At the G0W0@r²SCAN level, HgMgO2 (space group R-3m, rhombohedral) shows a calculated difference between the direct and fundamental G0W0 band gaps without excitonic effects of 0.51 eV.

According to G0W0@r²SCAN, scheelite-type calcium wolframate has a calculated difference between the direct and fundamental G0W0 band gaps without excitonic effects of 0.00 eV.

According to G0W0@r²SCAN, YKO2 (space group R-3m, rhombohedral) has a calculated difference between the direct and fundamental G0W0 band gaps without excitonic effects of 0.00 eV.

At the G0W0@r²SCAN level, BeTe (beryllium telluride) (space group P6_3mc, hexagonal) shows a calculated difference between the direct and fundamental G0W0 band gaps without excitonic effects of 0.82 eV.

At the G0W0@r²SCAN level, rhombohedral yttrium oxide fluoride (space group R-3m, rhombohedral) shows a calculated difference between the direct and fundamental G0W0 band gaps without excitonic effects of 0.00 eV.